Q: What does r²SCAN give for an O atom (bonded to 2 In, 1 Ga and 1 Zn; 2.55 Å from the defect) at an O vacancy holding one H (charge +1; as H on metal; the missing O was bonded to 2 In and 2 Ga; nearest metals Ga at 1.8 Å, In at 2.1 Å, Ga at 2.3 Å, In at 2.5 Å and In at 3.6 Å) in a-InGaZnO₄ cooled at a rate of 270 × 10¹² K/s (remark: not checked against measurements; a learned potential made the glass; without the cell's charged background, about 0.2 eV higher per unit of positive charge; with the core hole its sign may differ)?
A: The O 1s binding energy shift without final-state effects, relative to the O average in the defect-free film is 0.47 eV and the defect-induced initial-state shift in the O 1s binding energy of the same atom is 0.40 eV.